Calculated properties

Q: What does r²SCAN give for CaYBe4Si4 [P4/mmm, #123]?
A: The net magnetic moment μ is 0.00 Bohr magnetons per atom.

Q: What does r²SCAN+rVV10 give for KPbBr3 (potassium lead tribromide) [R-3, #148]?
A: The ΔHf is -1.40 eV per atom.

Q: What does r²SCAN+rVV10 give for BaSnS2 [P2_1/c, #14]?
A: The electron density-of-states effective mass is 0.70 m0, the m*e along the lightest axis is 0.22 m0, the effective electron mass mn* in the direction of largest mass is 0.95 m0, the energy separation to the next conduction band at the CBM is 0.57 eV, the m*_DOS,h is 0.85 m0 and the smallest principal effective mass of holes is 0.36 m0.

Task: estimate the phonons alone in r²SCAN, at 300 K result for La4PSe3 [Pm-3m].
Answer: r2SCAN electron mean free path at 300 K 8.2 nm

Q: What does HSE06 give for LiYSe2 [P3m1, #156]?
A: The theoretical minimum vertical gap between the valence and conduction bands is 1.92 eV.

Task: estimate the r²SCAN result for Zr2AsTe [P6_3/mmc, #194].
Answer: ρ(300 K) 40.2 micro-ohm cm

Task: estimate the r²SCAN result for CaZr(BO3)2 (calcium zirconium borate) [R-3, #148].
Answer: largest principal effective mass of holes 5.69 m0, vertical energy spacing from the valence band edge to the next band below 0.59 eV, minimum energy separation to the next conduction band for states near the CBM 0.34 eV, smallest energy separation to the next band among states near the valence band maximum 0.29 eV, splitting between the spin-up and spin-down conduction band minima 0.00 eV and absolute VBM offset between spin channels 0.00 eV

Q: What does a learned potential, on a structure that the potential relaxed and DFT didn't give for Ru2BH [P6_3/mmc, #194]?
A: The volume of the MLFF-optimized structure without DFT optimization is 8.90 Å^3/atom, the formation energy from a machine-learning potential on its own relaxed structure without DFT relaxation is -0.077 eV per atom and the energy relative to competing phases from a machine-learning potential, on a geometry optimized with the potential but not with DFT is 96 meV per atom.